When neutral antisite titanium on the tellurium sublattice (Ti_Te) (next to 3 Hf) in a sheet of Hf2TiTe6 (27-atom supercell) is calculated with SOGGA (remark: doubtful), the work function φ is 4.65 eV.
When a (1 1 0) slab of La2AuGe (space group #225) (5.3-Å-thick slab) is calculated with optPBE-vdW, the work function φ is 3.12 eV.
When a (11-20) slab of NiSnBi (space group #166) (6.4-Å-thick slab) is calculated with r2SCAN, the work function φ is 4.56 eV.
We ran PBEsol on a (1 0 0) slab of Ti2V3Si4 (space group #14) (12.1-Å-thick slab) and found that its work function φ is 4.82 eV.
We ran HSE06 on a (0 1 0) slab of MgPt2Si2 (space group #12) (3.4-Å-thick slab) and found that its work function φ is 4.57 eV.
When the (10-10) surface of Mg2Ir3Sb (space group P-3m1) (15.3 Å film) is calculated with PBEsol, the work function φ is 4.19 eV.
We ran PBEsol on the (010) surface of Y6GaTe5 (space group C2/m) (12.8 Å film) and found that its work function φ is 3.09 eV.
When a (1 0 0) slab of ZrRhAu (space group #107) (8.5-Å-thick slab) is calculated with r2SCAN, the work function φ is 3.86 eV.